Calculated properties

crystal & symmetry & theory & calculated E_gap [eV] \\
\hline
tetragonal Pt6MoMg & P4/mmm & HSE12 & 0.00 \\